Calculated properties

the Cd(0001)–corundum-type In<sub>2</sub>O<sub>3</sub>(0001) interface was studied in r2SCAN+rVV10 with HSE06 band edges, where its Φ<sub>Bn</sub> equals -0.458 eV.
P4/nmm SrTiN2(001) on R-3 CaSnF6(11-20) was studied in r2SCAN+rVV10, where its work per unit area to separate the interface into two free surfaces equals 1.07 J m⁻², its minimum distance across the interface d<sub>min</sub> equals 2.01 Å and its dipole potential step across the interface equals -2.05 eV.